HfO2 in Pca21, No. 29, complex formed by Ti replacing Hf and F replacing O, charge 0, spin 1/2, on the O site with 3 Hf at a mean 2.10 Å, about C1 symmetry, nucleus: O with 1 Ti at 2.09 Å and 3 Hf at 2.11 to 2.21 Å, 2.09 Å from the atom with the most spin / DD-PBE0 on HSE06 geometries (remark: the electron may be partly the host's own) / ¹⁷O Fermi contact term: 2.48 MHz / uniaxial hyperfine constant b of the oxygen-17 nucleus (A∥ = a + 2b): -1.39 MHz / nuclear quadrupole coupling constant of ¹⁷O: -1.23 MHz / site spin magnetisation (Voronoi-cell integration): 0.004 electrons
θ-Al2O3 in C2/m, vacancy of Al next to interstitial H, charge +1, spin 3/2, on the Al site with 4 O at a mean 1.77 Å, about Cs symmetry, nucleus: O with 3 Al at 1.80 to 1.94 Å, 3.0 Å from the atom with the most spin, mean of 2 alike / r2SCAN on HSE06 geometries (remark: in a test radical the isotropic part was over 25% off the all-electron value) / ¹⁷O Fermi contact term: -20.6 MHz / uniaxial hyperfine constant b of the oxygen-17 nucleus (A∥ = a + 2b): -24.3 MHz
monoclinic ZrO2 in P21/c, N on O's site next to N on O's site, charge +3, spin 1/2, on the O site with 3 Zr at a mean 2.09 Å and the O site with 3 Zr at a mean 2.09 Å, about C1 symmetry, nucleus: O with 4 Zr at 2.13 to 2.33 Å, 2.83 Å from the atom with the most spin / DD-PBE0 on HSE06 geometries / ¹⁷O Fermi contact term: -2.31 MHz / uniaxial hyperfine constant b of the oxygen-17 nucleus (A∥ = a + 2b): -2.35 MHz / nuclear quadrupole coupling constant of ¹⁷O: 0.85 MHz / site spin magnetisation (Voronoi-cell integration): 0.016 electrons